First-principles data

Al4Ga2O9 (space group C2/c) by HSE06 -> calculated band gap 6.50 eV
AlLiMg4Te8Zn2 (space group I-4m2) by HSE06 -> bandgap calculated with spin–orbit coupling (SOC) 1.72 eV
Al3N8TaW3 (space group P63/mmc) by r²SCAN -> shear modulus μ 231 GPa, Young's modulus of elasticity 553 GPa
Ba7Bi2O12 (space group R32) by the study of doping limits (r²SCAN+rVV10, against HSE06's band edges) -> n-type doping limit below the conduction band minimum 0.42 eV
Mg5O15Ta4 (space group P3) by r²SCAN -> shear modulus μ 43 GPa, Young's modulus of elasticity 121 GPa
Al8K7NO15Sr (space group P-1) by r²SCAN -> stabilisation energy of the self-trapped hole relative to the delocalised hole 0.97 eV, ε_STH − ε_VBM 2.07 eV
BaBeS6Si2 (space group I4/mcm) by r²SCAN+rVV10 -> magnetic moment per atom 0.00 μ_B/atom
Dy12O41Si10Ti2(40-1) surface (space group C2/m) by r²SCAN -> surface energy 1.38 J/m2